Relaxed structures from a DFT study of C on Si's site next to Mg on Si's site in SiC (P63mc)

They can include metastable forms and reference structures, such as a clean host or a free molecule. Learned potentials proposed many of the starting structures, and made any amorphous part.

A periodic cell (C201MgSi198, charge -1, net moment 1 μB), relaxed in DD-r2SCAN (15.1% exact exchange):
400
Lattice="15.3472 0 0 -7.6736 13.291 0 0 0 20.0951" pbc="T T T"
Si 3.069 0 -0.001
Si 6.139 0 0
Si 9.209 0 0.001
Si 12.278 0 -0.001
Si 4.603 2.658 -0.001
Si 7.675 2.658 0
Si 10.744 2.659 -0.001
Si -3.069 5.316 -0.002
Si 6.138 5.317 0
Si 9.21 5.317 -0.001
Si -4.604 7.974 0
Si -1.535 7.973 0.001
Si 1.534 7.975 0
Si 4.603 7.975 0
Si 7.673 7.976 0.001
Si -6.14 10.634 -0.001
Si -3.069 10.633 -0.001
Si 0 10.633 0.001
Si 3.069 10.634 0
Si 6.138 10.634 -0.002
C 0 0 1.881
C 3.069 0.001 1.884
C 6.14 0.001 1.885
C 9.21 0.001 1.887
C 12.279 0 1.884
C -1.534 2.658 1.882
C 1.536 2.658 1.879
C 4.604 2.658 1.884
C 7.675 2.658 1.884
C 10.744 2.659 1.884
C -3.069 5.316 1.882
C 0.001 5.316 1.882
C 3.07 5.317 1.882
C 6.138 5.317 1.883
C 9.21 5.316 1.884
C -4.603 7.975 1.885
C -1.535 7.974 1.886
C 1.535 7.975 1.885
C 4.604 7.975 1.884
C 7.673 7.976 1.884
C -6.14 10.635 1.883
C -3.069 10.635 1.882
C 0.001 10.634 1.884
C 3.07 10.634 1.886
C 6.139 10.634 1.884
Si 0.003 1.772 2.508
Si 3.069 1.774 2.515
Si 6.14 1.773 2.515
Si 9.211 1.775 2.517
Si 12.278 1.772 2.511
Si -1.535 4.433 2.513
Si 1.535 4.429 2.511
Si 4.604 4.431 2.513
Si 7.673 4.431 2.512
Si 10.746 4.431 2.517
Si -3.069 7.086 2.519
Si 0.001 7.087 2.516
Si 3.069 7.088 2.514
Si 6.139 7.089 2.514
Si 9.208 7.089 2.514
Si -4.604 9.749 2.512
Si -1.534 9.748 2.512
Si 1.535 9.747 2.516
Si 4.605 9.747 2.514
Si 7.674 9.747 2.514
Si -6.139 12.406 2.514
Si -3.069 12.406 2.513
Si 0.001 12.406 2.515
Si 3.072 12.406 2.517
Si 6.14 12.406 2.514
C 0.006 1.77 4.394
C 3.069 1.774 4.406
C 6.141 1.774 4.405
C 9.214 1.776 4.409
C 12.28 1.772 4.4
C -1.535 4.431 4.401
C 1.537 4.428 4.399
C 4.605 4.431 4.401
C 7.672 4.43 4.397
C 10.746 4.431 4.408
C -3.069 7.084 4.41
C 0.001 7.084 4.406
C 3.07 7.088 4.403
C 6.139 7.089 4.403
C 9.208 7.089 4.4
C 1.536 9.747 4.406
C 4.605 9.747 4.404
C 7.674 9.748 4.403
C -4.604 9.752 4.398
C -1.534 9.75 4.398
C -6.14 12.408 4.405
C -3.068 12.408 4.403
C 0.003 12.408 4.404
C 3.074 12.408 4.41
C 6.141 12.407 4.406
Si -0.001 0.005 5.03
Si 3.07 0.002 5.027
Si 6.141 0.002 5.026
Si 9.211 0.003 5.028
Si 12.284 0.005 5.034
Si -1.526 2.657 5.004
Si 1.533 2.661 5.031
Si 4.605 2.66 5.027
Si 7.677 2.662 5.029
Si 10.752 2.663 5.032
Si 0.003 5.308 5.031
Si 3.07 5.315 5.025
Si 6.139 5.316 5.025
Si 9.205 5.316 5.023
Si -4.604 7.979 5.024
Si -1.534 7.978 5.025
Si 1.533 7.972 5.031
Si 4.604 7.974 5.026
Si 7.675 7.974 5.028
Si -6.138 10.635 5.026
Si -3.069 10.635 5.025
Si 0 10.634 5.026
Si 3.071 10.633 5.029
Si 6.14 10.633 5.026
Si -3.067 5.312 5.05
C -0.004 0.009 6.919
C 3.071 0.002 6.909
C 6.142 0.003 6.909
C 9.213 0.004 6.911
C 12.289 0.01 6.925
C -1.517 2.649 6.867
C 1.528 2.659 6.921
C 4.604 2.66 6.911
C 7.682 2.662 6.913
C 10.762 2.661 6.925
C 0.007 5.296 6.906
C 3.07 5.314 6.905
C 6.136 5.317 6.905
C 9.199 5.312 6.891
C -4.605 7.986 6.892
C -1.534 7.985 6.893
C 1.533 7.97 6.913
C 4.604 7.975 6.909
C 7.674 7.975 6.91
C -6.142 10.64 6.908
C -3.069 10.637 6.907
C 0.002 10.637 6.907
C 3.073 10.636 6.913
C 6.139 10.636 6.908
C -3.064 5.311 6.952
Si 1.538 0.887 7.543
Si 4.605 0.888 7.538
Si 7.677 0.89 7.54
Si 10.746 0.888 7.546
Si 3.063 3.546 7.539
Si 6.141 3.548 7.539
Si 12.335 3.513 7.538
Si 9.224 3.554 7.541
Si 1.531 6.19 7.545
Si 4.602 6.2 7.538
Si 7.672 6.2 7.543
Si -3.07 8.858 7.535
Si -0.003 8.862 7.543
Si 3.068 8.859 7.54
Si 6.139 8.861 7.539
Si 9.209 8.866 7.542
Si -4.604 11.52 7.538
Si -1.534 11.52 7.538
Si 1.535 11.522 7.539
Si 4.609 11.526 7.54
Si 7.671 11.528 7.538
Si 13.821 0.92 7.559
Si -0.028 3.526 7.562
Si -1.505 6.219 7.555
Si 10.714 6.218 7.553
C 1.542 0.883 9.43
C 4.604 0.888 9.427
C 7.675 0.891 9.429
C 10.736 0.873 9.434
C 12.495 3.175 9.431
C 3.037 3.54 9.428
C 6.139 3.544 9.429
C 9.253 3.552 9.43
C 1.544 6.166 9.43
C 4.595 6.2 9.427
C 7.633 6.199 9.431
C -1.38 6.288 9.358
C 10.572 6.294 9.356
C -3.073 8.862 9.422
C 0.011 8.889 9.429
C 3.067 8.862 9.428
C 6.131 8.869 9.427
C 9.185 8.903 9.429
C -4.606 11.525 9.427
C -1.535 11.524 9.427
C 1.539 11.528 9.428
C 4.617 11.548 9.428
C 7.652 11.557 9.426
C 13.828 1.047 9.488
C -0.168 3.437 9.487
Si 3.072 0 10.049
Si 6.138 0.003 10.048
Si 4.592 2.658 10.047
Si 7.691 2.665 10.049
Mg -3.077 5.333 10.016
Si -0.038 5.298 10.042
Si 3.067 5.312 10.049
Si 6.124 5.319 10.05
Si 9.199 5.348 10.039
Si -1.523 7.966 10.034
Si 1.523 7.96 10.043
Si 4.6 7.974 10.046
Si 7.669 7.978 10.044
Si 10.72 7.973 10.032
Si -3.071 10.626 10.044
Si 0.004 10.64 10.049
Si 3.073 10.643 10.047
Si 6.137 10.642 10.048
Si -6.152 10.658 10.048
Si -0.001 0.039 10.058
Si 12.292 0.039 10.058
Si 1.484 2.648 10.053
Si 10.775 2.63 10.086
C 13.831 2.62 10.05
Si 1.528 13.29 10.054
C 13.813 2.649 11.727
C 3.07 0 11.932
C 6.138 0.001 11.933
C 9.205 0 11.936
C 1.534 2.657 11.93
C 4.601 2.659 11.931
C 7.675 2.66 11.933
C 10.738 2.657 11.947
C -0.005 5.313 11.928
C 3.068 5.313 11.934
C 6.132 5.315 11.935
C 9.202 5.318 11.934
C -1.54 7.972 11.929
C 1.53 7.971 11.93
C 4.601 7.974 11.932
C 7.67 7.976 11.932
C 10.739 7.974 11.929
C -6.142 10.639 11.933
C -3.071 10.633 11.931
C -0.002 10.635 11.933
C 3.068 10.634 11.931
C 6.137 10.634 11.931
C -7.671 13.29 11.932
C 4.602 13.289 11.932
C 12.267 5.302 12.088
Si -0.018 1.783 12.509
Si 12.294 1.783 12.512
Si -1.556 4.422 12.515
Si 3.066 1.772 12.557
Si 6.138 1.774 12.557
Si 9.207 1.772 12.565
Si 1.525 4.433 12.552
Si 4.6 4.431 12.562
Si 7.675 4.436 12.559
Si 10.75 4.444 12.577
Si -3.074 7.064 12.563
Si -0.012 7.082 12.552
Si 3.064 7.086 12.557
Si 6.138 7.088 12.558
Si 9.211 7.087 12.556
Si -4.606 9.739 12.554
Si -1.538 9.737 12.555
Si 1.531 9.743 12.555
Si 4.602 9.746 12.557
Si 7.673 9.746 12.557
Si -6.138 12.406 12.56
Si -3.07 12.402 12.558
Si -0.003 12.403 12.562
Si 3.067 12.406 12.558
Si 6.139 12.405 12.556
C -0.013 1.777 14.418
C 3.067 1.772 14.448
C 6.137 1.772 14.449
C 12.291 1.781 14.421
C -1.52 4.403 14.437
C 1.537 4.43 14.445
C -0.004 7.085 14.449
C 3.067 7.088 14.449
C -4.607 9.749 14.449
C -1.535 9.747 14.45
C 1.533 9.746 14.448
C 4.603 9.747 14.449
C 7.672 9.747 14.45
C -6.14 12.407 14.45
C 3.069 12.406 14.449
C 6.138 12.403 14.445
C 9.206 1.769 14.453
C 4.602 4.43 14.453
C 7.668 4.43 14.453
C 10.72 4.42 14.473
C -3.071 7.102 14.466
C 6.137 7.089 14.451
C 9.207 7.088 14.454
C -3.07 12.405 14.45
C -0.001 12.405 14.453
Si 12.278 5.309 15.04
Si -0.003 0.005 15.055
Si 3.068 0 15.068
Si 6.137 0 15.07
Si 9.207 -0.001 15.071
Si 12.28 0.007 15.056
Si -1.532 2.659 15.066
Si 1.527 2.659 15.054
Si 4.602 2.658 15.069
Si 7.672 2.659 15.07
Si 10.744 2.659 15.065
Si -0.004 5.307 15.06
Si 3.067 5.316 15.067
Si 6.137 5.316 15.07
Si 9.203 5.314 15.077
Si -4.603 7.975 15.073
Si -1.539 7.974 15.072
Si 1.529 7.971 15.067
Si 4.602 7.974 15.069
Si 7.675 7.973 15.069
Si -6.139 10.633 15.068
Si -3.071 10.631 15.068
Si -0.003 10.631 15.068
Si 3.068 10.633 15.068
Si 6.138 10.632 15.067
C -0.002 0.003 16.946
C 12.277 0.002 16.947
C 1.53 2.656 16.945
C -3.067 5.314 16.944
C 3.069 0 16.954
C 6.138 0 16.956
C 9.208 -0.001 16.956
C 4.603 2.657 16.955
C 7.673 2.658 16.956
C 10.745 2.652 16.954
C 13.812 2.654 16.953
C -0.001 5.315 16.951
C 3.067 5.316 16.954
C 6.137 5.317 16.957
C 9.204 5.318 16.962
C -1.533 7.976 16.959
C 1.533 7.975 16.954
C 4.602 7.975 16.955
C 7.672 7.975 16.957
C 10.74 7.976 16.96
C -6.14 10.633 16.954
C -3.07 10.633 16.955
C 0 10.632 16.956
C 3.068 10.633 16.954
C 6.138 10.634 16.953
Si 1.533 0.887 17.577
Si 4.603 0.886 17.583
Si 7.673 0.886 17.583
Si 10.744 0.885 17.582
Si 13.811 0.886 17.579
Si -0.003 3.544 17.578
Si 3.066 3.543 17.577
Si 6.138 3.545 17.583
Si 9.21 3.544 17.581
Si 12.278 3.545 17.577
Si -1.537 6.2 17.577
Si 1.531 6.202 17.58
Si 4.602 6.202 17.582
Si 7.672 6.203 17.586
Si 10.746 6.201 17.578
Si -3.07 8.859 17.583
Si -0.001 8.86 17.584
Si 3.068 8.86 17.582
Si 6.138 8.861 17.582
Si 9.207 8.86 17.584
Si -4.605 11.519 17.582
Si -1.535 11.518 17.582
Si 1.534 11.518 17.583
Si 4.603 11.521 17.578
Si 7.673 11.521 17.577
C 1.534 0.886 19.47
C 4.604 0.886 19.474
C 7.674 0.886 19.475
C 10.744 0.885 19.474
C 13.812 0.885 19.472
C 0 3.544 19.47
C 3.069 3.544 19.47
C 6.139 3.544 19.474
C 9.209 3.543 19.473
C 12.278 3.544 19.471
C -1.535 6.202 19.472
C 1.534 6.203 19.472
C 4.603 6.203 19.473
C 7.673 6.203 19.477
C 10.744 6.202 19.472
C -3.069 8.861 19.475
C 0 8.861 19.476
C 3.069 8.861 19.474
C 6.138 8.862 19.474
C 9.207 8.861 19.476
C -4.605 11.519 19.473
C -1.534 11.519 19.474
C 1.535 11.519 19.475
C 4.604 11.52 19.471
C 7.673 11.52 19.47
Si 0 0 20.092
Si -1.535 2.659 20.092
Si 1.534 2.658 20.091
Si -0.001 5.316 20.093
Si 3.068 5.317 20.093

A periodic cell (C201MgSi198, charge -2), relaxed in DD-r2SCAN (15.1% exact exchange):
400
Lattice="15.3472 0 0 -7.6736 13.291 0 0 0 20.0951" pbc="T T T"
Si 0.002 0 -0.001
Si 3.07 0 -0.001
Si 6.137 0 -0.001
Si 9.207 0 -0.002
Si 12.277 0.001 0
Si -1.535 2.659 0.001
Si 1.535 2.657 0.001
Si 4.604 2.656 0.001
Si 7.673 2.658 0.001
Si 10.742 2.659 0
Si -3.07 5.318 -0.001
Si -0.001 5.317 0
Si 3.069 5.317 0
Si 6.14 5.316 0.001
Si 9.208 5.317 0.001
Si -4.604 7.975 0
Si -1.536 7.975 -0.002
Si 1.533 7.975 -0.001
Si 4.605 7.975 0
Si 7.675 7.975 0.002
Si -6.137 10.633 -0.001
Si -3.07 10.633 -0.002
Si 3.069 10.633 -0.001
Si 6.14 10.633 0
C 0.001 0 1.884
C 3.069 0 1.882
C 6.139 -0.001 1.883
C 9.208 0 1.882
C 12.277 0 1.883
C -1.535 2.659 1.884
C 1.536 2.658 1.885
C 4.604 2.657 1.886
C 7.673 2.658 1.885
C 10.743 2.658 1.884
C -3.07 5.318 1.884
C -0.001 5.318 1.883
C 3.069 5.318 1.882
C 6.14 5.317 1.884
C 9.209 5.317 1.886
C -4.604 7.974 1.884
C -1.535 7.974 1.882
C 1.534 7.976 1.884
C 4.605 7.976 1.884
C 7.675 7.975 1.886
C -6.138 10.634 1.883
C -3.069 10.633 1.882
C 0.001 10.633 1.88
C 3.069 10.633 1.883
C 6.14 10.632 1.883
Si 0 1.772 2.516
Si 3.069 1.768 2.522
Si 6.138 1.77 2.519
Si 9.207 1.772 2.516
Si 12.278 1.772 2.515
Si -1.535 4.431 2.516
Si 1.535 4.431 2.514
Si 4.604 4.431 2.514
Si 7.674 4.43 2.517
Si 10.743 4.431 2.516
Si -3.069 7.09 2.517
Si -0.001 7.09 2.517
Si 3.069 7.09 2.515
Si 6.14 7.09 2.516
Si 9.211 7.09 2.519
Si -4.605 9.747 2.516
Si -1.533 9.747 2.512
Si 1.533 9.748 2.516
Si 4.605 9.748 2.515
Si 7.676 9.749 2.518
Si -6.136 12.405 2.521
Si -3.072 12.407 2.518
Si -0.001 12.404 2.514
Si 3.069 12.405 2.514
Si 6.139 12.405 2.513
C 0 1.773 4.4
C 3.069 1.766 4.409
C 6.139 1.768 4.406
C 9.208 1.772 4.404
C 12.278 1.772 4.403
C -1.535 4.431 4.404
C 1.534 4.435 4.398
C 4.604 4.434 4.398
C 7.674 4.43 4.406
C 10.744 4.431 4.405
C -3.069 7.09 4.407
C -0.002 7.092 4.406
C 3.07 7.092 4.402
C 6.141 7.09 4.403
C 9.213 7.091 4.41
C -4.603 9.746 4.4
C -1.531 9.745 4.395
C 1.533 9.749 4.406
C 4.605 9.749 4.404
C 7.677 9.749 4.406
C -6.136 12.405 4.407
C -3.071 12.405 4.402
C 0.001 12.402 4.4
C 3.069 12.405 4.401
C 6.137 12.404 4.397
Si 12.278 -0.001 5.027
Si -1.532 2.657 5.03
Si 1.536 2.661 5.028
Si 4.602 2.659 5.029
Si 7.67 2.654 5.033
Si 10.743 2.657 5.028
Si -3.068 5.317 5.029
Si 0.001 5.318 5.029
Si 3.07 5.318 5.027
Si 6.138 5.317 5.028
Si 9.209 5.317 5.032
Si -4.599 7.982 5.04
Si -1.537 7.981 5.036
Si 1.534 7.977 5.029
Si 4.605 7.976 5.028
Si 7.676 7.978 5.031
Si -6.132 10.637 5.042
Si -3.066 10.633 5.018
Si -0.005 10.635 5.035
Si 3.069 10.634 5.029
Si 6.142 10.635 5.03
Si -1.535 13.281 5.036
Si 1.533 13.289 5.027
Si 7.673 13.289 5.027
Si -4.603 13.284 5.065
C 12.275 0 6.906
C -1.534 2.658 6.911
C 1.535 2.669 6.893
C 4.603 2.669 6.893
C 7.671 2.653 6.915
C 10.742 2.657 6.909
C -3.069 5.318 6.909
C -0.003 5.323 6.909
C 3.069 5.321 6.907
C 6.14 5.319 6.907
C 9.211 5.318 6.913
C -4.594 7.985 6.927
C -1.54 7.983 6.921
C 1.535 7.977 6.909
C 4.606 7.978 6.909
C 7.676 7.976 6.91
C -6.127 10.633 6.917
C -3.056 10.624 6.871
C -0.009 10.633 6.922
C 3.068 10.635 6.911
C 6.144 10.635 6.912
C -4.601 13.277 6.949
C -1.531 13.271 6.908
C 1.534 13.289 6.906
C 7.666 13.287 6.892
Si 7.664 0.871 7.547
Si 10.74 0.882 7.539
Si 13.816 0.881 7.545
Si 0.004 3.547 7.545
Si 3.069 3.54 7.537
Si 6.132 3.544 7.546
Si 9.205 3.541 7.542
Si 12.279 3.544 7.54
Si -1.537 6.212 7.541
Si 1.535 6.204 7.539
Si 4.604 6.203 7.539
Si 7.673 6.205 7.541
Si 10.748 6.212 7.543
Si 0 8.862 7.545
Si 3.07 8.862 7.539
Si 6.143 8.864 7.54
Si 1.525 11.519 7.54
Si 4.608 11.52 7.54
Si 7.694 11.525 7.541
Si 1.517 0.896 7.559
Si 4.622 0.898 7.563
Si -3.064 8.902 7.574
Si 9.21 8.867 7.556
Si -4.555 11.47 7.606
Si -1.573 11.499 7.566
C 7.683 0.848 9.431
C 10.735 0.882 9.428
C 13.777 0.881 9.431
C 1.375 0.981 9.361
C 4.761 0.987 9.361
C 3.068 3.549 9.423
C 9.207 3.543 9.429
C 12.272 3.549 9.428
C -0.02 3.586 9.431
C 6.15 3.577 9.431
C -1.552 6.235 9.428
C 1.534 6.209 9.428
C 4.604 6.209 9.428
C 7.674 6.204 9.429
C 10.758 6.226 9.429
C 9.188 8.83 9.438
C 0.008 8.856 9.431
C 3.07 8.862 9.427
C 6.141 8.863 9.429
C -4.41 11.216 9.434
C 1.503 11.513 9.428
C 4.607 11.517 9.429
C 7.726 11.521 9.426
C -3.041 9.014 9.498
C -1.706 11.409 9.485
Si 0.007 0.024 10.032
Si 12.268 0.001 10.048
Si 4.618 2.648 10.032
Si 7.659 2.642 10.041
Si -1.534 2.659 10.042
Si 1.517 2.65 10.031
Si 10.74 2.656 10.045
Si -3.07 5.324 10.046
Si -0.013 5.338 10.047
Si 3.068 5.31 10.044
Si 6.144 5.323 10.048
Si 9.212 5.326 10.045
Si 1.537 7.976 10.048
Si 4.607 7.979 10.047
Si -6.045 10.61 10.042
C -3.08 10.582 10.025
Si -0.058 10.624 10.05
Si 3.059 10.633 10.045
Si 6.171 10.64 10.043
Mg -4.594 13.247 10.007
Si -1.584 13.27 10.037
Si 1.531 13.285 10.048
Si -4.589 8.019 10.05
Si -1.541 8.01 10.056
Si 7.673 7.968 10.051
C -3.072 10.622 11.723
C 15.344 0.001 11.932
C -1.536 2.659 11.932
C 1.532 2.662 11.931
C 4.601 2.66 11.931
C 7.669 2.654 11.93
C 10.741 2.657 11.932
C -3.07 5.316 11.932
C -0.002 5.323 11.934
C 3.069 5.318 11.932
C 6.137 5.32 11.935
C 9.208 5.316 11.931
C -1.53 7.971 11.935
C 1.536 7.975 11.933
C 4.604 7.976 11.933
C 7.67 7.973 11.936
C 10.742 7.971 11.931
C -6.138 10.631 11.932
C -0.001 10.631 11.929
C 3.067 10.633 11.931
C 6.143 10.635 11.93
C -1.54 13.288 11.927
C 1.534 13.287 11.934
C 4.599 13.289 11.935
C 3.061 0.002 12.101
Si 6.125 1.764 12.549
Si -4.589 9.762 12.504
Si -1.56 9.759 12.503
Si -3.097 12.396 12.505
Si -0.013 12.407 12.548
Si 0.007 1.768 12.553
Si 3.067 1.75 12.564
Si 9.203 1.769 12.554
Si 12.279 1.771 12.556
Si -1.533 4.429 12.555
Si 1.534 4.423 12.553
Si 4.602 4.421 12.554
Si 7.67 4.427 12.553
Si 10.742 4.43 12.555
Si -3.07 7.091 12.552
Si 0.001 7.091 12.559
Si 3.07 7.087 12.557
Si 6.139 7.088 12.56
Si 9.208 7.091 12.554
Si 1.53 9.748 12.554
Si 4.608 9.75 12.553
Si 7.684 9.751 12.552
Si -6.122 12.416 12.564
Si 3.067 12.406 12.559
Si 6.146 12.41 12.554
C 6.134 1.769 14.449
C 9.207 1.772 14.449
C -1.535 4.43 14.45
C 7.673 4.429 14.448
C 10.742 4.43 14.449
C -3.07 7.086 14.445
C 9.209 7.089 14.448
C 1.533 9.747 14.447
C 4.604 9.747 14.448
C 7.673 9.744 14.449
C -4.591 9.755 14.421
C -1.547 9.751 14.417
C -3.053 12.377 14.436
C 0.003 12.405 14.444
C 0.001 1.772 14.453
C 3.069 1.793 14.471
C 12.277 1.772 14.451
C 1.532 4.434 14.45
C 4.605 4.433 14.451
C 0 7.091 14.451
C 3.069 7.09 14.451
C 6.138 7.089 14.453
C -6.162 12.394 14.47
C 3.068 12.404 14.452
C 6.134 12.405 14.451
Si -4.603 13.285 15.031
Si 12.277 -0.001 15.067
Si -1.532 2.656 15.067
Si 1.537 2.66 15.073
Si 4.6 2.659 15.072
Si 7.667 2.654 15.065
Si 10.741 2.657 15.067
Si -3.069 5.316 15.065
Si 0 5.317 15.067
Si 3.069 5.315 15.067
Si 6.137 5.316 15.067
Si 9.207 5.317 15.066
Si -4.601 7.983 15.053
Si -1.538 7.981 15.053
Si 1.534 7.976 15.067
Si 4.604 7.976 15.068
Si 7.674 7.976 15.067
Si -6.137 10.634 15.06
Si -3.067 10.634 15.062
Si -0.009 10.634 15.051
Si 3.068 10.633 15.066
Si 6.141 10.634 15.065
Si -1.54 13.281 15.057
Si 1.532 13.29 15.065
Si 7.672 13.288 15.072
C -4.604 7.977 16.946
C -1.536 7.978 16.946
C -0.004 10.631 16.945
C -4.602 13.289 16.941
C 6.138 -0.001 16.951
C 9.207 0 16.953
C 12.277 0.001 16.956
C 15.343 0.002 16.961
C -1.536 2.659 16.956
C 1.531 2.661 16.961
C 4.607 2.66 16.961
C 7.673 2.658 16.954
C 10.742 2.659 16.955
C -3.07 5.317 16.953
C -0.001 5.317 16.955
C 3.069 5.317 16.956
C 6.139 5.316 16.956
C 9.208 5.316 16.954
C 1.535 7.975 16.954
C 4.604 7.975 16.955
C 7.674 7.974 16.955
C -6.136 10.627 16.953
C -3.07 10.628 16.953
C 3.069 10.632 16.954
C 6.139 10.632 16.954
Si 1.538 0.884 17.576
Si 4.601 0.884 17.576
Si 7.67 0.885 17.579
Si 10.741 0.886 17.581
Si 13.812 0.887 17.585
Si -0.001 3.544 17.585
Si 3.069 3.543 17.583
Si 6.138 3.543 17.585
Si 9.207 3.544 17.581
Si 12.277 3.545 17.581
Si -1.535 6.205 17.577
Si 1.534 6.202 17.581
Si 4.604 6.202 17.582
Si 7.673 6.203 17.582
Si 10.742 6.205 17.577
Si -3.071 8.862 17.579
Si -0.002 8.862 17.577
Si 3.069 8.861 17.582
Si 6.14 8.861 17.582
Si 9.21 8.861 17.581
Si -4.603 11.52 17.575
Si -1.538 11.519 17.577
Si 1.531 11.518 17.576
Si 4.604 11.519 17.581
Si 7.677 11.518 17.579
C 1.536 0.886 19.471
C 4.604 0.886 19.472
C 7.673 0.886 19.472
C 10.742 0.886 19.473
C 13.812 0.887 19.476
C -0.001 3.545 19.476
C 3.07 3.545 19.475
C 6.139 3.545 19.477
C 9.208 3.545 19.474
C 12.277 3.545 19.474
C -1.536 6.204 19.47
C 1.534 6.203 19.473
C 4.605 6.203 19.474
C 7.674 6.203 19.474
C 10.742 6.203 19.471
C -3.07 8.86 19.472
C -0.001 8.861 19.47
C 3.069 8.861 19.474
C 6.14 8.86 19.474
C 9.209 8.86 19.474
C -4.604 11.519 19.47
C -1.535 11.519 19.47
C 1.534 11.518 19.47
C 4.604 11.519 19.473
C 7.674 11.518 19.472
Si -0.001 10.633 20.092
